Ca2(PO4)Cl in Pbcm, at 300 K | DFT-r2SCAN | lattice thermal conductivity 2.8 W m-1 K-1 | phonon thermal conductivity of the isotopically pure crystal 2.9 W m-1 K-1 | κL at 100 nm grain size 2.5 W m-1 K-1 | lattice heat diffusivity 1.4 mm²/s | isochoric heat capacity per unit volume 2.10 MJ/(m³ K) | heat-capacity-weighted anharmonic phonon linewidth as a percentage of frequency 2.0
barium cobalt scandium oxide Ba3CoScO6 in R-3c, temperature: 300 K | r²SCAN+U | phonon thermal conductivity along the a axis 5.2 W m-1 K-1 | LTC along the b-axis 5.2 W m-1 K-1 | κph ∥ c 12 W m-1 K-1
ZnAl2SeS3 in P1, temperature: 300 K | DFT-r2SCAN | phonon thermal conductivity along the a axis 11 W m-1 K-1 | LTC along the b-axis 11 W m-1 K-1 | κph ∥ c 12 W m-1 K-1
Ba4SeS3 in Cmmm, at 300 K | r²SCAN+rVV10 | lattice thermal conductivity 5.3 W m-1 K-1 | phonon thermal conductivity of the isotopically pure crystal 5.3 W m-1 K-1 | κL at 100 nm grain size 2.9 W m-1 K-1 | lattice heat diffusivity 4.4 mm²/s | isochoric heat capacity per unit volume 1.20 MJ/(m³ K) | heat-capacity-weighted anharmonic phonon linewidth as a percentage of frequency 2.1
nickel platinum silicide Ni7PtSi8 in P-1, temperature: 600 K | DFT-r2SCAN (remark: metallic, and in good metals electrons carry most of the heat; the lattice part leaves out scattering by electrons, so may be too high) | phonon thermal conductivity along the a axis 2.6 W m-1 K-1 | LTC along the b-axis 2.6 W m-1 K-1 | κph ∥ c 2.4 W m-1 K-1
sodium indium tungsten oxide NaInW2O8 in P2/c, temperature: 300 K | DFT-r2SCAN | lattice thermal conductivity 3.3 W m-1 K-1 | phonon thermal conductivity of the isotopically pure crystal 3.3 W m-1 K-1 | κL at 100 nm grain size 2.6 W m-1 K-1 | lattice heat diffusivity 1.3 mm²/s | isochoric heat capacity per unit volume 2.51 MJ/(m³ K) | heat-capacity-weighted anharmonic phonon linewidth as a percentage of frequency 1.9
double perovskite LiLa2OsO6, temperature: 300 K | DFT-r2SCAN | lattice thermal conductivity 3.3 W m-1 K-1 | phonon thermal conductivity of the isotopically pure crystal 3.3 W m-1 K-1 | κL at 100 nm grain size 2.3 W m-1 K-1 | lattice heat diffusivity 1.2 mm²/s | isochoric heat capacity per unit volume 2.67 MJ/(m³ K) | heat-capacity-weighted anharmonic phonon linewidth as a percentage of frequency 3.4
europium hydride EuH2 in Pnma, temperature: 300 K | DFT-r2SCAN | phonon thermal conductivity along the a axis 7.8 W m-1 K-1 | LTC along the b-axis 8.8 W m-1 K-1 | κph ∥ c 8.1 W m-1 K-1
Ba3VS5 in Pnma, at 300 K | r²SCAN+rVV10 | lattice thermal conductivity 0.92 W m-1 K-1 | phonon thermal conductivity of the isotopically pure crystal 0.93 W m-1 K-1 | κL at 100 nm grain size 0.74 W m-1 K-1 | lattice heat diffusivity 0.66 mm²/s | isochoric heat capacity per unit volume 1.40 MJ/(m³ K) | heat-capacity-weighted anharmonic phonon linewidth as a percentage of frequency 3.7
strontium yttrium gallium sulfide Sr2YGaS5 in Cmc21, temperature: 300 K | DFT-r2SCAN | lattice thermal conductivity 2.4 W m-1 K-1 | phonon thermal conductivity of the isotopically pure crystal 2.4 W m-1 K-1 | κL at 100 nm grain size 1.8 W m-1 K-1 | lattice heat diffusivity 1.5 mm²/s | isochoric heat capacity per unit volume 1.59 MJ/(m³ K) | heat-capacity-weighted anharmonic phonon linewidth as a percentage of frequency 1.8
Ba2Bi2O7 in Imma, at 300 K | DFT-r2SCAN | phonon thermal conductivity along the a axis 3.0 W m-1 K-1 | LTC along the b-axis 3.3 W m-1 K-1 | κph ∥ c 2.4 W m-1 K-1
ZrP2Se6 in R3, temperature: 300 K | r²SCAN+rVV10 | phonon thermal conductivity along the a axis 2.8 W m-1 K-1 | LTC along the b-axis 2.8 W m-1 K-1 | κph ∥ c 0.82 W m-1 K-1
cadmium platinum chloride CdPtCl6 in P-31c, temperature: 300 K | r²SCAN+rVV10 | lattice thermal conductivity 1.4 W m-1 K-1 | phonon thermal conductivity of the isotopically pure crystal 1.4 W m-1 K-1 | κL at 100 nm grain size 1.1 W m-1 K-1 | lattice heat diffusivity 0.92 mm²/s | isochoric heat capacity per unit volume 1.54 MJ/(m³ K) | heat-capacity-weighted anharmonic phonon linewidth as a percentage of frequency 2.4
MgMnSc4S8 in R3m, at 300 K | DFT-r2SCAN | lattice thermal conductivity 4.6 W m-1 K-1 | phonon thermal conductivity of the isotopically pure crystal 4.6 W m-1 K-1 | κL at 100 nm grain size 2.7 W m-1 K-1 | lattice heat diffusivity 2.7 mm²/s | isochoric heat capacity per unit volume 1.72 MJ/(m³ K) | heat-capacity-weighted anharmonic phonon linewidth as a percentage of frequency 1.7
Sc4SeS5 in C2/m, temperature: 300 K | DFT-r2SCAN | phonon thermal conductivity along the a axis 4.7 W m-1 K-1 | LTC along the b-axis 8.3 W m-1 K-1 | κph ∥ c 3.0 W m-1 K-1
AgGeTeO6 in C2/c, temperature: 300 K | DFT-r2SCAN | phonon thermal conductivity along the a axis 12 W m-1 K-1 | LTC along the b-axis 13 W m-1 K-1 | κph ∥ c 4.5 W m-1 K-1